DFT results

compound & space group & case & method & remark & result \\
\hline
GdAgSi & P$\bar{6}$2m & - & DFT (r2SCAN) & - & elastic constant C13 64.89 GPa; elastic constant C33 160.7 GPa; elastic constant C44 68.64 GPa; largest spin moment on one atom 7.093 μB; Poisson's ratio (Hill average) 0.249; longitudinal speed of sound in a polycrystal 4.535 km/s \\
Sr$_{2}$SiO$_{4}$ & P2$_{1}$/m & - & DFT (PBEsol) & - & elastic Debye temperature 335.3 K \\
Hf$_{3}$V$_{2}$Se$_{10}$ & P$\bar{1}$ & bismuth substituting for selenium (Bi$_\text{Se}$) (site 4 of 5), 1 in 20 & rVV10 & doubtful: a label or description may not fit the structure that was computed & mean distance from the doped site to its 3 nearest neighbours 3.091 Å \\
Pb$_{7}$HgTe$_{8}$ & Pmmm & - & WC & - & computed widest gap near the Fermi level 0.251 eV; computed gap between filled and empty levels 0.251 eV \\
CsHgTlCl$_{6}$ & P312 & cadmium substituting for thallium (Cd$_\text{Tl}$), 1 in 6 & DFT (r2SCAN) & - & net spin moment of the cell 1 μB; largest spin moment on one atom 0.081 μB \\
B$_{3}$P$_{2}$As & Pmm2 & germanium substituting for boron (Ge$_\text{B}$) (site 2 of 4), 1 in 12 & rSCAN & doubtful: it includes the strain energy of another functional's geometry & substitution energy 2.89 eV \\
Zr$_{3}$N & R$\bar{3}$c & (11$\bar{2}$0) surface, 14.0 Å film & r2SCAN+D3(BJ)-ATM & - & work function 3.07 eV \\
Zn$_{2}$GeSiN$_{4}$ & I$\bar{4}$2m & neutral silicon vacancy (V$_\text{Si}$), 40-atom cell & LMBJ & - & net spin moment of the cell 4 μB; largest spin moment on one atom 0.597 μB \\
TiS$_{2}$ & R3m & sheet, 3 layers & r2SCAN+D3(BJ) & doubtful & ionization potential 6.43 eV \\
BaMgPdAl & R3m & lead substituting for aluminum (Pb$_\text{Al}$), 1 in 8 & DFT (PBEsol) & - & density of states within about 0.4 eV of the Fermi level 0.730 states/eV per atom \\
CaMgAuIn & C2/m & (110) surface, 12.4 Å film & DFT (LDA) & - & density of states within about 0.2 eV of the Fermi level 0.540 states/eV per atom \\
NbV$_{2}$ & P6$_{3}$/mmc & (10$\bar{1}$0) surface, 13.1 Å film & DFT (r2SCAN) & - & computed band gap 0.00 eV \\
PdTl$_{2}$F$_{6}$ & P$\bar{3}$m1 & (10$\bar{1}$0) surface, 10.2 Å film & DFT (LDA) & - & electron affinity 5.38 eV \\
Sr$_{3}$Pt$_{4}$Ge$_{2}$ & C2/m & barium substituting for strontium (Ba$_\text{Sr}$) (12-fold site), 1 in 9 & DFT (PBEsol) & - & substitution energy 0.10 eV \\
Ti$_{5}$Te$_{4}$ & I4/m & cobalt substituting for titanium (Co$_\text{Ti}$) (12-fold site), 20% Co & DFT (r2SCAN) & - & density of states within about 0.4 eV of the Fermi level 0.601 states/eV per atom; spin polarisation near the Fermi level -6.83 %; net spin moment of the cell 1.739 μB; largest spin moment on one atom 1.744 μB \\
α-Ta$_{2}$C & P$\bar{3}$m1 & bismuth substituting for tantalum (Bi$_\text{Ta}$), 1 in 18 & DFT (r2SCAN) & - & density of states within about 0.4 eV of the Fermi level 0.276 states/eV per atom \\
1T-NbTe2 & P-3m1 & sheet, 4 layers & HISS & - & density of states within about 0.2 eV of the Fermi level 0.512 states/eV per atom \\
Mo2Ru4CuAl & R-3m & - & SevenNet-l3i5 (machine-learned potential) & - & elastic constant C44 63.28 GPa; Poisson's ratio (Hill average) 0.381; longitudinal speed of sound in a polycrystal 6.193 km/s; transverse speed of sound in a polycrystal 2.712 km/s; elastic Debye temperature 376.2 K \\
MgCdZn$_{8}$O$_{10}$ & Cmmm & - & DFT (r2SCAN) & - & volume 10.1 Å³ per atom \\
In$_{2}$Ga$_{3}$AsSb$_{4}$ & R3m & (11$\bar{2}$0) surface, 4.4 Å film & DFT (LDA) & - & computed smallest direct gap 1.459 eV \\
K$_{2}$SrCr$_{2}$O$_{8}$ & R$\bar{3}$m & neutral chromium vacancy (V$_\text{Cr}$), 26-atom cell & DFT (PBEsol) & doubtful: the cell's symmetry or starting geometry may have kept it from a lower structure & net spin moment of the cell 6 μB; largest spin moment on one atom 1.451 μB \\
InGa$_{7}$Al$_{2}$As$_{2}$Sb$_{8}$ & Pm & - & PET-OMat-S+D3(BJ) (machine-learned potential) & - & volume 28.3 Å³ per atom \\
SrCuNiF6 & C2 & (100) surface, 10.8 Å film & hybrid DFT (HSE06) & - & computed band gap 4.24 eV \\
TlCoBiCl$_{6}$ & P312 & (11$\bar{2}$0) surface, 6.7 Å film & HISS & - & ionization potential 8.38 eV \\